Calculated properties

At the r2SCAN meta-GGA level, cleavage along the (10$\bar{1}$0) plane of IrAl$_{3}$ [P6$_{3}$/mmc, #194] (Na$_{3}$As-type structure, cleaved through a shared atomic plane, Al-terminated on both sides) (remark: this cut was chosen for its relaxed work, and a flat one may break fewer bonds) shows a broken-bond density of 48.5 per nm².
According to HISS, Bi on the Al site in rhombohedral perovskite AlLaO3 (net spin moment: 0 μB for charge +2, 1 μB for charge +1) (remark: one charge is never the lowest (negative U); such values missed their lab check) has a vertical emission energy for radiative electron capture at charge state +2 of 0.82 eV, a vertical optical ionization energy, electron to the conduction band, initial charge state +1 of 3.84 eV, a vertical emission energy for radiative capture of a hole by the defect in charge state +1 of 2.32 eV and a vertical valence-band-to-defect transition energy, initial charge +2 of 5.34 eV.
At the r2SCAN with semicore states level, a Ga atom (bonded to 6 O at 1.92 to 2.27 Å) in amorphous indium-gallium oxide (1:5 In:Ga) (quenched, defect-free, sample ID 7) (remark: such values missed their lab check; a learned potential made the glass) shows a NQCC C_Q for Ga-71 of 18.7 MHz.
According to HSE06 hybrid DFT, nitrogen vacancy near the a-Al$_{2}$O$_{3}$/a-Si$_{3}$N$_{4}$ interface (distance to interface 2 = 1.8 Å, in a-Si$_{3}$N$_{4}$, Si coordination number 3) (remark: one site in one model; a metastable level; the glass itself may hold the carrier; this method missed its lab check; includes rebonding) has a vertical CTL (+2 → +1) referenced to the VBM of a-Si$_{3}$N$_{4}$ of 2.90 eV, a Franck-Condon shift in the final state of the +2 → +1 charge transition of 2.41 eV and a ΔQ between the relaxed geometries of charge states +2 and +1 of 5.2 amu^½ Å.